Simulation summary

[EAM (force field)] MgAuAg3 (010) in Cmcm, film thickness 10.4 Å: surface energy = 0.98 J/m²